Calculated properties

With self-consistent HSE06 on r2SCAN+rVV10 geometries, we obtain for a shorted metal/AlN/metal structure ((0001)-oriented wurtzite film, Ti(0001) electrodes) (8 cation planes thick, hcp Ti strained to fit the film, single domain) (remark: not checked against measurements; the electrode is strained by up to 5.9%; an interface reacted; a hybrid is unreliable in the metal) an internal electric field along the film normal (positive along the polarization) of 6.4 MV/cm.